Relaxed structures from a DFT study of a regular Si atom (as a self-trapping site) near the interface of SiO2 on Si3N4

They can include metastable forms and reference structures, such as a clean host or a free molecule. Learned potentials proposed many of the starting structures, and made any amorphous part.

A periodic cell (H11N81O75Si97, charge +4), relaxed in r2SCAN:
264
Lattice="11.3 0 0 0 11.3 0 0.0291 0.0511 25.4063" pbc="T T T"
O 8.447 8.869 0.017
O 6.29 10.125 0.105
Si 6.902 8.622 0.216
N 1.821 6.453 0.315
Si 3.219 9.729 0.251
O 10.575 10.575 0.305
O 8.987 5.898 0.382
N 10.739 7.862 0.418
Si 9.659 2.246 0.629
O 5.004 5.944 0.813
N 4.189 8.357 0.774
O 11.093 2.95 0.946
N 1.709 9.236 0.873
Si 1.165 2.018 1.033
Si 6.122 4.796 1.059
N 3.783 11.134 1.083
N 8.318 3.071 1.243
Si 5.521 10.916 1.236
Si 3.491 3.816 1.304
Si 10.028 6.613 1.379
N 6.273 1.028 1.604
O 2.569 2.528 1.671
N 5.1 3.508 1.725
N 9.287 0.85 1.809
N 6.638 7.978 1.835
Si 1.556 6.121 1.93
Si 10.654 11.119 1.85
Si 7.795 1.576 2.03
N 11.225 5.519 1.993
N 0.692 0.885 2.214
N 2.74 4.956 2.328
Si 5.023 8.387 2.338
N 7.118 5.264 2.422
Si 1.329 9.174 2.563
Si 5.54 2.158 2.713
Si 8.05 3.869 2.736
N 5.181 10.042 2.748
N 11.009 9.765 2.848
Si 7.417 6.896 2.914
N 9.162 7.082 2.918
H 10.291 9.049 2.921
Si 3.753 11.046 2.88
N 1.511 7.533 3.062
N 7.11 2.528 3.385
Si 10.996 4.625 3.429
H 3.677 6.826 3.443
N 2.395 10.184 3.503
N 4.323 1.262 3.632
N 0.885 3.437 3.748
N 9.485 3.881 3.704
N 4.434 7.457 3.676
Si 0.717 1.706 3.806
Si 2.401 4.242 3.836
H 9.692 1.618 3.883
N 10.467 1.31 4.449
Si 9.699 6.745 4.547
N 11.187 5.997 4.649
N 6.866 7.234 4.603
N 2.445 5.669 4.731
Si 1.369 6.917 4.702
N 1.96 1.143 4.897
N 3.439 3.516 4.998
Si 3.535 1.855 5.102
Si 5.248 7.129 5.147
Si 1.9 10.722 5.082
H 7.405 2.405 5.183
N 8.556 5.53 5.285
Si 9.052 3.906 5.397
N 0.332 10.407 5.666
Si 10.274 0.305 5.755
N 8.049 2.66 5.947
N 9.272 7.801 5.857
Si 3.303 4.966 5.965
N 4.87 5.642 6.044
Si 7.825 6.842 5.994
N 1.854 7.708 6.199
N 3.085 10.148 6.224
H 10.925 4.9 6.282
N 8.918 10.691 6.283
H 5.561 10.622 6.445
N 5.063 8.217 6.549
N 10.227 4.227 6.601
N 4.191 1.522 6.681
Si 3.341 8.533 6.772
Si 9.302 9.1 6.914
Si 4.292 11.127 6.979
N 10.749 0.868 7.276
N 2.266 5.178 7.369
N 7.009 6.55 7.442
Si 0.37 10.643 7.37
Si 7.449 2.48 7.544
Si 5.798 5.258 7.468
N 6.055 3.536 7.65
Si 1.809 6.805 7.728
N 7.701 9.165 7.757
Si 7.977 10.905 7.761
N 6.793 0.865 7.929
Si 6.348 8.129 7.902
N 10.757 9.313 7.961
N 1.63 0.218 8.147
Si 4.657 2.545 8.091
N 0.541 3.192 8.263
Si 10.207 3.829 8.259
N 3.167 7.705 8.315
Si 0.521 1.502 8.402
N 8.909 2.732 8.497
Si 1.952 4.09 8.643
N 4.213 10.841 8.702
N 3.234 3.081 8.873
N 4.886 5.544 8.862
N 0.577 6.966 8.928
N 8.879 11.202 9.199
Si 5.652 0.373 9.258
Si 0.239 8.617 9.308
Si 2.599 10.983 9.444
Si 4.293 7.018 9.467
N 5.611 8.151 9.479
Si 9.383 1.508 9.621
N 10.177 4.918 9.563
H 5.219 4.97 9.631
N 5.08 1.866 9.707
N 1.707 9.54 9.86
N 11.085 1.307 9.958
H 9.324 4.912 10.106
N 1.674 4.833 10.169
Si 0.225 5.767 10.208
N 6.472 10.65 10.299
Si 3.558 2.312 10.437
N 2.4 1.007 10.668
Si 8.045 11.196 10.708
N 10.911 8.703 10.896
Si 5.864 9.147 10.867
N 8.424 1.6 11.006
N 3.83 6.501 11.038
H 8.774 7.102 11.038
Si 0.642 0.886 11.4
Si 2.901 5.022 11.374
Si 1.188 9.217 11.482
N 3.654 3.489 11.713
N 11.146 6.288 11.829
Si 9.944 7.577 11.787
O 7.046 8.748 11.934
N 4.454 9.187 11.906
Si 3.754 7.648 12.33
N 0.964 10.692 12.266
N 8.702 10.769 12.251
N 2.027 8.012 12.402
Si 9.08 1.192 12.527
N 10.784 1.62 12.593
O 2.2 5.419 12.79
O 5.59 4.756 12.921
Si 1.128 6.621 12.957
Si 7.434 9.936 13.023
N 6.087 11.069 13.033
Si 4.523 3.55 13.277
N 9.598 8.195 13.34
Si 4.601 10.262 13.311
O 3.252 11.128 13.547
O 5.401 2.242 13.567
H 10.241 8.933 13.616
O 8.035 1.644 13.698
N 4.665 7.071 13.749
Si 1.683 10.758 13.829
Si 6.025 5.956 13.919
O 7.457 6.77 13.873
Si 6.498 1.159 13.975
Si 0.115 1.922 14.153
O 1.225 3.081 14.168
O 0.794 6.895 14.518
O 0.874 0.568 14.621
O 3.606 3.762 14.624
Si 8.409 7.93 14.556
O 1.484 9.416 14.661
N 7.532 9.427 14.669
N 4.863 9.533 14.886
O 10.252 2.23 15.199
O 6.211 5.161 15.318
Si 4.507 7.897 15.269
Si 2.251 3.289 15.435
O 6.364 0.53 15.477
Si 1.494 8.025 15.48
Si 6.28 10.201 15.685
O 3.027 7.633 15.811
O 9.125 7.768 15.975
O 2.425 1.857 16.224
O 5.637 7.392 16.324
O 1.52 4.357 16.454
Si 6.338 5.957 16.729
Si 10.23 2.004 16.807
O 10.509 5.788 16.822
O 0.793 8.243 16.895
O 8.736 1.544 17.139
O 0.077 0.962 17.234
O 7.831 6.1 17.331
Si 9.315 6.78 17.256
O 6.116 9.945 17.267
Si 1.681 0.896 17.371
Si 0.209 4.662 17.419
O 1.964 10.572 17.461
O 10.576 3.364 17.57
O 5.456 5.128 17.745
Si 1.208 9.266 18.11
O 4.668 2.783 18.344
Si 7.96 1.784 18.532
O 7.264 3.247 18.564
O 6.826 0.689 18.693
O 2.243 1.583 18.726
Si 5.786 3.893 18.727
O 9.677 7.508 18.664
O 11.085 9.724 18.736
Si 5.808 10.771 18.652
O 4.352 0.155 18.767
O 0.602 5.117 18.903
Si 3.812 1.646 19.122
O 2.091 8.401 19.185
Si 9.975 8.854 19.54
O 9.042 1.498 19.692
O 8.552 9.577 19.769
O 6.017 9.833 19.959
O 5.722 4.594 20.177
O 3.845 6.561 20.201
Si 0.742 4.98 20.505
Si 2.512 7.467 20.462
O 3.932 2.119 20.66
O 1.828 3.804 20.74
O 1.327 6.444 20.946
Si 7.369 9.85 20.856
O 10.608 8.75 21.047
Si 4.832 5.597 21.073
Si 8.954 1.001 21.227
O 10.655 4.559 21.302
Si 3.138 3.239 21.502
O 7.659 11.33 21.497
O 10.23 0.081 21.607
O 2.899 8.466 21.699
O 8.94 2.419 22.024
O 3.978 4.548 21.982
O 5.801 6.511 21.982
O 7.284 8.715 22.023
Si 10.832 9.975 22.107
Si 10.037 3.543 22.439
O 1.109 10.283 22.365
O 2.673 2.436 22.809
Si 6.831 7.389 22.835
Si 2.189 9.223 22.913
O 11.265 2.649 22.988
O 8.111 6.489 23.29
O 10.123 9.458 23.479
Si 1.397 2.895 23.64
O 9.348 4.303 23.721
O 1.443 4.579 23.756
O 1.295 8.154 23.768
O 3.692 6.525 23.977
O 3.224 9.846 24.032
Si 8.341 5.348 24.422
N 6.144 7.759 24.395
Si 2.555 5.468 24.532
H 9.584 1.768 24.683
O 1.498 1.848 24.893
O 6.919 4.764 25.016
Si 4.717 7.135 25.093
Si 9.986 9.269 25.055
O 3.396 4.232 25.17
Si 1.088 7.958 25.339

A periodic cell (H11N81O75Si97, charge +3, net moment 1 μB), relaxed in r2SCAN:
264
Lattice="11.3 0 0 0 11.3 0 0.0291 0.0511 25.4063" pbc="T T T"
O 8.436 8.865 0
O 6.295 10.129 0.07
Si 6.892 8.61 0.202
N 1.81 6.458 0.315
Si 3.199 9.656 0.254
O 10.54 10.588 0.304
O 8.984 5.901 0.379
N 10.725 7.864 0.42
Si 9.656 2.255 0.639
O 5.011 5.938 0.796
N 4.191 8.326 0.756
O 11.095 2.959 0.937
N 1.681 9.248 0.867
Si 1.159 2.022 1.04
Si 6.131 4.797 1.058
N 3.802 11.085 1.102
N 8.317 3.088 1.25
Si 5.553 10.946 1.189
Si 3.487 3.819 1.306
Si 10.021 6.614 1.387
N 6.278 1.043 1.607
O 2.582 2.512 1.661
N 5.099 3.511 1.721
N 9.284 0.865 1.821
N 6.639 7.99 1.835
Si 1.548 6.126 1.933
Si 10.644 11.118 1.855
Si 7.802 1.597 2.041
N 11.22 5.52 1.992
N 0.686 0.89 2.216
N 2.728 4.952 2.321
Si 5.005 8.323 2.291
N 7.117 5.278 2.422
Si 1.308 9.181 2.559
N 5.11 10.041 2.65
Si 5.54 2.174 2.721
Si 8.053 3.888 2.746
N 10.993 9.77 2.849
Si 7.416 6.915 2.927
N 9.161 7.086 2.92
H 10.276 9.055 2.918
Si 3.71 11.083 2.908
N 1.51 7.539 3.064
N 7.105 2.542 3.387
Si 10.995 4.63 3.433
H 3.581 6.963 3.51
N 2.383 10.189 3.507
N 4.33 1.264 3.641
N 0.887 3.441 3.743
N 9.487 3.883 3.706
N 4.439 7.471 3.674
Si 0.706 1.711 3.82
Si 2.4 4.25 3.838
H 9.691 1.581 3.876
N 10.464 1.319 4.465
N 11.185 6 4.647
Si 9.697 6.746 4.552
N 6.863 7.268 4.596
N 2.448 5.679 4.725
Si 1.365 6.922 4.711
N 1.959 1.147 4.895
N 3.442 3.524 4.991
Si 3.522 1.865 5.122
Si 1.884 10.721 5.099
H 7.405 2.4 5.2
Si 5.257 7.146 5.151
N 8.541 5.528 5.272
Si 9.049 3.91 5.403
N 0.327 10.4 5.676
Si 10.28 0.308 5.773
N 9.275 7.795 5.86
N 8.052 2.663 5.954
Si 3.308 4.978 5.964
N 4.876 5.65 6.037
Si 7.818 6.849 5.986
N 1.858 7.708 6.202
N 3.085 10.151 6.223
H 10.92 4.916 6.293
N 8.915 10.688 6.276
H 5.555 10.637 6.433
N 10.213 4.252 6.61
N 5.061 8.236 6.551
N 4.186 1.528 6.684
Si 3.341 8.537 6.783
Si 9.306 9.102 6.913
Si 4.288 11.131 6.983
N 10.745 0.867 7.292
N 2.273 5.177 7.365
N 7.005 6.555 7.435
Si 0.361 10.647 7.381
Si 5.797 5.261 7.465
Si 7.454 2.477 7.556
N 6.059 3.54 7.65
Si 1.816 6.8 7.733
N 7.701 9.166 7.754
Si 7.983 10.908 7.765
N 6.789 0.866 7.919
Si 6.349 8.135 7.906
N 10.759 9.302 7.96
Si 4.662 2.549 8.098
N 1.631 0.217 8.154
N 0.55 3.192 8.242
Si 10.217 3.821 8.268
N 3.172 7.7 8.317
Si 0.523 1.505 8.407
N 8.913 2.73 8.503
Si 1.952 4.083 8.638
N 4.216 10.841 8.701
N 3.241 3.082 8.875
N 4.888 5.544 8.861
N 0.582 6.959 8.929
N 8.883 11.192 9.198
Si 5.659 0.373 9.255
Si 0.24 8.614 9.308
Si 2.599 10.979 9.45
Si 4.297 7.018 9.471
N 5.614 8.15 9.483
Si 9.396 1.493 9.617
N 10.184 4.911 9.569
H 5.226 4.97 9.628
N 5.085 1.865 9.708
N 1.712 9.534 9.862
N 11.093 1.318 9.968
H 9.342 4.881 10.129
N 1.682 4.829 10.167
Si 0.232 5.761 10.21
N 6.475 10.648 10.295
Si 3.56 2.306 10.436
N 2.41 1 10.673
Si 8.053 11.191 10.701
N 10.911 8.696 10.894
Si 5.864 9.15 10.871
N 8.43 1.596 11.001
N 3.836 6.5 11.041
H 8.78 7.088 11.036
Si 0.64 0.886 11.398
Si 2.905 5.021 11.371
Si 1.184 9.216 11.481
N 3.66 3.487 11.714
N 11.15 6.278 11.831
Si 9.949 7.569 11.783
O 7.045 8.75 11.938
N 4.454 9.188 11.91
N 8.705 10.767 12.247
Si 3.756 7.649 12.333
N 0.954 10.689 12.269
N 2.027 8.012 12.404
Si 9.078 1.186 12.522
N 10.782 1.615 12.6
O 2.202 5.415 12.787
O 5.596 4.756 12.922
Si 1.131 6.619 12.953
Si 7.435 9.945 13.022
N 6.085 11.073 13.034
Si 4.528 3.551 13.274
N 9.607 8.185 13.336
Si 4.604 10.263 13.32
O 3.252 11.132 13.54
O 5.405 2.248 13.581
H 10.223 8.955 13.583
O 8.037 1.642 13.698
N 4.659 7.068 13.752
Si 1.686 10.756 13.821
Si 6.02 5.965 13.917
O 7.457 6.768 13.88
Si 6.5 1.156 13.976
Si 0.115 1.913 14.151
O 1.22 3.079 14.172
O 0.804 6.887 14.52
Si 8.412 7.94 14.544
O 0.885 0.567 14.627
O 3.606 3.763 14.624
O 1.492 9.419 14.667
N 7.549 9.439 14.666
N 4.854 9.543 14.895
O 10.258 2.224 15.206
O 6.204 5.165 15.319
Si 4.507 7.91 15.263
Si 2.252 3.29 15.43
O 6.371 0.533 15.482
Si 1.503 8.023 15.473
Si 6.283 10.198 15.668
O 3.031 7.631 15.821
O 9.125 7.766 15.971
O 2.43 1.862 16.229
O 5.632 7.399 16.328
O 1.518 4.354 16.457
Si 6.333 5.965 16.723
Si 10.236 1.998 16.809
O 10.503 5.783 16.827
O 0.796 8.239 16.891
O 8.745 1.534 17.147
O 0.083 0.958 17.245
Si 9.308 6.782 17.247
O 7.824 6.103 17.336
O 6.139 9.948 17.262
Si 1.688 0.894 17.366
Si 0.207 4.658 17.416
O 1.971 10.569 17.464
O 10.578 3.358 17.577
O 5.457 5.13 17.745
Si 1.214 9.261 18.101
O 4.674 2.78 18.348
Si 7.965 1.783 18.533
O 7.271 3.247 18.559
Si 5.82 10.766 18.64
O 6.829 0.692 18.71
O 2.251 1.575 18.727
Si 5.792 3.895 18.72
O 9.675 7.508 18.661
O 11.094 9.72 18.737
O 4.362 0.15 18.763
O 0.602 5.111 18.904
Si 3.82 1.639 19.119
O 2.092 8.396 19.186
Si 9.98 8.852 19.534
O 9.043 1.504 19.7
O 8.562 9.585 19.764
O 6.025 9.829 19.952
O 5.728 4.588 20.174
O 3.846 6.556 20.203
Si 0.742 4.973 20.504
Si 2.512 7.461 20.46
O 3.932 2.109 20.661
O 1.829 3.797 20.741
Si 7.375 9.844 20.849
O 1.328 6.437 20.947
O 10.607 8.746 21.045
Si 4.838 5.591 21.069
Si 8.955 0.997 21.23
O 10.658 4.549 21.305
Si 3.14 3.232 21.5
O 7.661 11.323 21.501
O 10.232 0.078 21.608
O 2.896 8.459 21.702
O 8.942 2.411 22.035
O 3.984 4.54 21.976
O 5.808 6.504 21.975
O 7.297 8.702 22.009
Si 10.83 9.969 22.108
Si 10.042 3.536 22.446
O 1.109 10.278 22.365
O 2.677 2.434 22.813
Si 6.844 7.378 22.83
Si 2.182 9.213 22.916
O 11.272 2.639 22.988
O 8.124 6.472 23.27
O 10.124 9.456 23.48
Si 1.4 2.892 23.645
O 9.358 4.296 23.729
O 1.438 4.575 23.756
O 1.288 8.148 23.771
O 3.684 6.515 23.966
O 3.22 9.836 24.038
Si 8.348 5.346 24.42
N 6.146 7.754 24.375
Si 2.543 5.471 24.537
H 9.573 1.776 24.695
O 1.502 1.845 24.898
O 6.924 4.76 25.01
Si 4.726 7.122 25.066
Si 9.977 9.274 25.059
O 3.386 4.233 25.17
Si 1.072 7.965 25.347

A periodic cell (H11N81O75Si97, charge -2), relaxed in r2SCAN:
264
Lattice="11.3 0 0 0 11.3 0 0.0291 0.0511 25.4063" pbc="T T T"
O 6.326 10.142 0.121
Si 6.887 8.617 0.234
N 1.812 6.468 0.332
Si 3.231 9.732 0.287
O 10.516 10.586 0.307
O 8.992 5.924 0.37
N 10.736 7.859 0.415
Si 9.65 2.256 0.678
O 4.999 5.934 0.805
N 4.205 8.372 0.807
O 11.11 2.943 0.912
N 1.69 9.268 0.852
Si 1.174 2.005 1.043
Si 6.131 4.812 1.102
N 3.802 11.15 1.058
N 8.332 3.11 1.29
Si 3.494 3.825 1.314
Si 5.535 10.921 1.262
Si 10.026 6.618 1.408
N 6.292 1.051 1.594
O 2.581 2.527 1.649
N 5.103 3.519 1.725
N 9.279 0.868 1.811
N 6.65 7.965 1.822
Si 10.637 11.125 1.874
N 11.22 5.503 1.988
Si 1.543 6.131 1.954
Si 7.799 1.606 2.069
N 0.696 0.876 2.201
N 2.725 4.953 2.318
N 7.128 5.287 2.439
Si 5.054 8.422 2.372
Si 1.328 9.191 2.557
Si 5.542 2.16 2.717
Si 8.062 3.899 2.811
N 11.002 9.763 2.829
N 5.234 10.066 2.777
N 9.178 7.113 2.896
H 10.291 9.05 2.95
Si 3.78 11.027 2.862
Si 7.422 6.933 2.958
N 1.504 7.542 3.058
N 7.098 2.549 3.406
Si 11.007 4.614 3.452
H 3.651 6.907 3.492
N 2.411 10.186 3.475
N 4.33 1.267 3.606
N 0.905 3.42 3.73
N 9.52 3.844 3.735
N 4.443 7.497 3.693
Si 0.735 1.685 3.828
Si 2.41 4.242 3.845
H 9.754 1.864 4.119
N 10.491 1.25 4.428
Si 9.693 6.718 4.54
N 11.199 5.996 4.627
N 6.868 7.388 4.579
N 2.463 5.675 4.711
Si 1.383 6.923 4.722
N 1.998 1.135 4.88
N 3.47 3.525 4.973
Si 3.561 1.861 5.096
N 8.473 5.551 5.113
Si 1.942 10.704 5.084
Si 5.288 7.215 5.172
H 7.46 2.433 5.257
Si 9.07 4.016 5.472
N 0.377 10.376 5.634
Si 10.327 0.283 5.778
N 9.308 7.777 5.844
Si 7.828 6.848 5.93
N 8.142 2.685 5.978
Si 3.354 4.994 5.951
N 4.92 5.662 6.012
N 1.897 7.705 6.197
N 3.161 10.13 6.171
H 5.655 10.698 6.257
N 8.969 10.666 6.297
H 10.881 5.009 6.408
N 4.261 1.526 6.636
N 5.123 8.281 6.56
N 10.21 4.295 6.664
Si 3.408 8.523 6.791
Si 9.343 9.074 6.912
Si 4.405 11.111 6.886
N 10.813 0.829 7.282
N 2.317 5.169 7.34
Si 5.854 5.262 7.437
N 7.051 6.559 7.402
Si 0.422 10.617 7.352
Si 7.569 2.458 7.591
N 6.154 3.541 7.626
Si 1.862 6.788 7.735
N 7.764 9.15 7.784
Si 8.085 10.892 7.829
N 6.88 0.843 7.899
Si 6.383 8.142 7.889
N 10.812 9.276 7.93
Si 4.754 2.549 8.049
N 1.723 0.17 8.075
N 0.664 3.124 8.212
Si 10.322 3.742 8.25
N 3.213 7.674 8.304
Si 0.606 1.454 8.405
N 9.024 2.645 8.545
Si 2.011 4.049 8.604
N 4.338 10.794 8.597
N 3.348 3.104 8.833
N 4.96 5.546 8.844
N 0.597 6.946 8.904
Si 5.743 0.353 9.211
Si 0.287 8.607 9.296
N 8.93 11.172 9.288
Si 2.705 10.909 9.353
Si 4.335 7.012 9.45
N 5.645 8.158 9.481
N 5.195 1.863 9.64
N 10.249 4.848 9.558
H 5.282 4.959 9.605
Si 9.551 1.44 9.726
N 1.754 9.52 9.833
N 11.235 1.213 9.957
N 1.745 4.854 10.102
H 9.521 4.614 10.221
Si 0.266 5.733 10.176
N 6.508 10.671 10.33
Si 3.673 2.287 10.368
N 2.648 0.904 10.535
Si 8.1 11.24 10.8
N 10.924 8.707 10.867
Si 5.854 9.174 10.872
N 3.872 6.49 11.024
H 8.804 7.093 10.96
N 8.592 1.595 11.112
Si 1.012 1.039 11.347
Si 2.923 5.003 11.325
Si 1.19 9.271 11.453
N 3.699 3.48 11.646
Si 9.968 7.566 11.725
N 11.153 6.261 11.793
N 4.415 9.187 11.901
O 6.981 8.739 11.98
N 0.98 10.751 12.198
Si 3.732 7.639 12.304
N 0.816 2.247 12.398
N 2.015 8.017 12.385
N 8.617 10.782 12.369
O 2.212 5.416 12.737
Si 9.075 1.237 12.782
Si 1.127 6.612 12.904
O 5.525 4.672 13.006
Si 7.333 9.962 13.05
N 5.965 11.053 13.066
Si 4.37 3.513 13.284
N 9.565 8.155 13.287
Si 4.491 10.247 13.336
H 10.085 9.011 13.474
O 3.179 11.148 13.59
O 7.745 1.745 13.681
O 5.12 2.165 13.691
Si 11.275 2.015 13.842
N 4.614 7.037 13.751
Si 1.568 10.874 13.785
Si 5.95 5.926 13.931
O 7.409 6.709 13.898
Si 6.309 1.145 14.003
O 0.771 6.901 14.473
Si 8.36 7.929 14.486
O 0.721 0.659 14.571
O 0.754 3.321 14.648
O 3.389 3.785 14.583
O 1.374 9.493 14.635
N 7.475 9.403 14.679
N 4.755 9.528 14.917
O 10.067 2.126 15.091
Si 4.434 7.903 15.237
O 6.133 5.161 15.365
Si 1.434 8.082 15.393
O 6.253 0.495 15.518
Si 2.081 3.358 15.497
Si 6.194 10.157 15.649
O 2.946 7.655 15.787
O 9.093 7.76 15.923
O 2.389 1.894 16.237
O 5.528 7.396 16.36
Si 10.199 2.006 16.656
O 1.644 4.448 16.703
Si 6.281 5.994 16.732
O 10.486 5.812 16.825
O 0.743 8.27 16.847
O 0.022 0.976 17.233
O 8.731 1.55 17.166
Si 9.278 6.802 17.203
Si 1.621 0.919 17.315
O 7.784 6.142 17.335
O 6.107 9.925 17.275
Si 0.185 4.674 17.415
O 10.566 3.364 17.458
O 1.934 10.591 17.457
O 5.457 5.159 17.806
Si 1.178 9.273 18.052
O 4.663 2.789 18.348
Si 7.968 1.783 18.536
O 7.255 3.244 18.615
O 9.63 7.538 18.632
Si 5.809 10.772 18.623
O 6.829 0.689 18.73
O 2.211 1.56 18.71
Si 5.779 3.898 18.74
O 11.072 9.731 18.735
O 4.354 0.165 18.771
O 0.403 5.124 18.956
Si 3.775 1.648 19.085
O 2.048 8.396 19.161
Si 9.958 8.86 19.518
O 9.025 1.508 19.731
O 8.544 9.598 19.779
O 6.005 9.847 19.96
O 5.695 4.579 20.208
O 3.814 6.567 20.188
Si 2.475 7.475 20.441
Si 0.67 4.991 20.52
O 3.875 2.136 20.632
O 1.769 3.817 20.721
O 1.298 6.447 20.941
Si 7.352 9.845 20.858
O 10.588 8.745 21.034
Si 4.8 5.607 21.071
Si 8.947 0.989 21.25
O 10.613 4.572 21.367
Si 3.082 3.254 21.474
O 7.652 11.316 21.528
O 10.227 0.067 21.618
O 2.872 8.462 21.686
O 3.92 4.564 21.96
O 5.766 6.523 21.975
O 7.267 8.693 22.006
O 8.936 2.395 22.07
Si 10.829 9.954 22.115
O 1.109 10.26 22.36
Si 10.017 3.536 22.494
O 2.639 2.451 22.785
Si 6.801 7.383 22.861
Si 2.187 9.201 22.937
O 11.265 2.66 23.014
O 8.079 6.454 23.265
O 10.134 9.445 23.483
Si 1.398 2.917 23.672
O 9.321 4.299 23.75
O 1.444 4.598 23.762
O 1.285 8.133 23.771
O 3.687 6.54 23.998
O 3.229 9.816 24.037
N 6.12 7.774 24.389
Si 8.322 5.359 24.451
Si 2.55 5.491 24.567
H 9.541 1.812 24.72
O 1.519 1.849 24.89
O 6.91 4.767 25.032
Si 4.709 7.165 25.133
Si 9.976 9.262 25.074
O 3.382 4.233 25.168
O 8.458 8.876 25.343
Si 1.091 7.985 25.365
